Calculated properties

| Compound | Space group | System | Method | Result |
|---|---|---|---|---|
| Cl3K2Tl | Immm, orthorhombic | (100) in-plane biaxial strain of +1.5%, no out-of-plane cell relaxation | HSE | average nearest-neighbour interatomic distance 3.205 Å; shortest Tl–X distance (X in the first shell) 3.248 Å; distance from Tl to its farthest first-shell neighbor 3.276 Å |
| ordered In2Se2.5S0.5 | Cm, monoclinic | uniaxial ε_[010] = +2.4%, ε_⊥ = 0 | r²SCAN+D3(BJ) | average nearest-neighbour interatomic distance 2.608 Å; shortest Se–X distance (X in the first shell) 2.624 Å; distance from Se to its farthest first-shell neighbor 2.837 Å |
| Cl2GeI2Pb | P-1, triclinic | constrained to the SnPbCl2I2 lattice | rVV10 | average nearest-neighbour interatomic distance 2.752 Å; mean Ge-site bond distance (CN = 5) 2.863 Å |
| BAl4As4Sb | I-4m2 | +4.5% shear strain between [100] and [001] | HSE | average nearest-neighbour interatomic distance 2.383 Å; shortest B–X distance (X in the first shell) 2.217 Å; distance from B to its farthest first-shell neighbor 2.304 Å |
| Mg3Ga2O6 | R3m | on the lattice of Mg3In2O6 | r²SCAN | average nearest-neighbour interatomic distance 2.037 Å; first-shell ⟨d⟩ at the Ga site 2.097 Å |
| Ag2HgGeS4 | I-42m | -3% biaxial strain in the (001) plane, other dimensions held | HSE | average nearest-neighbour interatomic distance 2.322 Å; shortest Ge–X distance (X in the first shell) 2.208 Å; distance from Ge to its farthest first-shell neighbor 2.208 Å |
| Cd3Hg2S5 | R3m | -3% uniaxial strain along [0001], other dimensions held | HSE | average nearest-neighbour interatomic distance 2.527 Å; shortest Hg–X distance (X in the first shell) 2.534 Å; distance from Hg to its farthest first-shell neighbor 2.542 Å |
| Li3Sc3Ag3Al2Ga | Imm2 | +1% biaxial strain in the (001) plane, other dimensions held | r²SCAN | average nearest-neighbour interatomic distance 2.788 Å; shortest Ga–X distance (X in the first shell) 2.783 Å; distance from Ga to its farthest first-shell neighbor 2.836 Å |
| CaPbHf2O6 | Imm2 | +3% biaxial strain in the (100) plane, other dimensions held | r²SCAN | average nearest-neighbour interatomic distance 2.205 Å; shortest Pb–X distance (X in the first shell) 2.638 Å; distance from Pb to its farthest first-shell neighbor 2.669 Å |
| Mg2S3TeZn2 | Cmmm, orthorhombic | constrained to the Mg2Cd2S3Te lattice | GGA-PBEsol | average nearest-neighbour interatomic distance 2.685 Å; mean Zn-site bond distance (CN = 6) 2.748 Å |
| Cd3In2O6 | R3m, rhombohedral | constrained to the Mg3In2O6 lattice | HSE | average nearest-neighbour interatomic distance 2.045 Å; mean Cd-site bond distance (CN = 4) 2.063 Å |
| Sn2O3 | C2/m | +2% biaxial strain in the (001) plane, other dimensions held | r²SCAN+D3(BJ) | average nearest-neighbour interatomic distance 2.077 Å; shortest O–X distance (X in the first shell) 2.040 Å; distance from O to its farthest first-shell neighbor 2.121 Å |
| CHf2InZr | P4/mmm, tetragonal | constrained to the Hf2TiInC lattice | r²SCAN | average nearest-neighbour interatomic distance 2.368 Å; mean Zr-site bond distance (CN = 2) 2.122 Å |
| F6InSb | C2/m, monoclinic | sheared by +0.75% between the [100] and [010] axes | r²SCAN | average nearest-neighbour interatomic distance 2.097 Å; shortest Sb–X distance (X in the first shell) 2.190 Å; distance from Sb to its farthest first-shell neighbor 2.198 Å |
| NiO6SrTe | P312, trigonal | (0001) in-plane biaxial strain of +3.6%, no out-of-plane cell relaxation | r²SCAN | average nearest-neighbour interatomic distance 1.995 Å; shortest Sr–X distance (X in the first shell) 2.593 Å; distance from Sr to its farthest first-shell neighbor 2.593 Å |
| Al2In3P2Sb3 | R3m, rhombohedral | constrained to the In3Ga2P2Sb3 lattice | r²SCAN | average nearest-neighbour interatomic distance 2.618 Å; mean Al-site bond distance (CN = 4) 2.625 Å |
| Cu3Si (tricopper silicide) | Pm-3m, cubic | constrained to the Cu3Ge lattice | r²SCAN | average nearest-neighbour interatomic distance 2.597 Å; mean Si-site bond distance (CN = 12) 2.597 Å |
| InGaSe2 | P3m1 | +3% shear strain between [11-20] and [0001] | HSE06+D3 | average nearest-neighbour interatomic distance 2.552 Å; shortest In–X distance (X in the first shell) 2.605 Å; distance from In to its farthest first-shell neighbor 2.622 Å |
| BaReN3 | Cmcm | on the lattice of BaMnN3 | r²SCAN | average nearest-neighbour interatomic distance 1.787 Å; mean Re-site bond distance (CN = 4) 1.870 Å |
| Lu4NO3 | Pm-3m | on the lattice of Sc4NO3 | r²SCAN | average nearest-neighbour interatomic distance 2.227 Å; mean Lu-site bond distance (CN = 6) 2.227 Å |
| Ca2F2S | P-3m1, trigonal | sheared by +4.5% between the [0001] and [1-100] axes | r²SCAN | average nearest-neighbour interatomic distance 2.429 Å; shortest S–X distance (X in the first shell) 2.793 Å; distance from S to its farthest first-shell neighbor 2.865 Å |
| ordered In0.2Al0.8P | Imm2, orthorhombic | sheared by +6.75% between the [100] and [001] axes | r²SCAN | average nearest-neighbour interatomic distance 2.368 Å; shortest Al–X distance (X in the first shell) 2.348 Å; distance from Al to its farthest first-shell neighbor 2.430 Å |
| ordered Sc0.5Al0.5N | C2/m, monoclinic | uniaxial ε_[100] = +2%, ε_⊥ = 0 | r²SCAN | average nearest-neighbour interatomic distance 2.105 Å; shortest Sc–X distance (X in the first shell) 2.142 Å; distance from Sc to its farthest first-shell neighbor 2.273 Å |
| F6LaSc | Fm-3m, cubic | constrained to the LaGaF6 lattice | HSE | average nearest-neighbour interatomic distance 2.005 Å; mean Sc-site bond distance (CN = 6) 1.970 Å |